Calculated properties

Compound	Space group	Theory	Remark	Result
SnMg3Cs2P4(001) surface	Cm	DFT-r2SCAN	may be polar	surface energy 0.41 J/m²
Pb2K2Te3	C2/c	DFT-HSE06	-	computed band gap 1.17 eV
VHf24Ge15	Imm2	DFT-PBEsol	-	volume 18.4 Å³ per atom
SnCdCu2Se4	Pmn21	DFT-r2SCAN	-	net magnetic moment 0.00 μB per atom
InErF6	Fm-3m	r2SCAN+rVV10	-	density 4.42 g/cm³; energy above competing phases 90 meV/atom
BaSi2O5	Cmce	DD-r2SCANH with spin-orbit coupling	-	excess of the least direct gap over the band gap by DD-r2SCANH 0.00 eV
Mg2SrN2	P-3m1	DFT-r2SCAN	-	volume 14.3 Å³ per atom
Mn2ZnO4	I41/amd	r2SCAN+U	-	net magnetic moment 0.00 μB per atom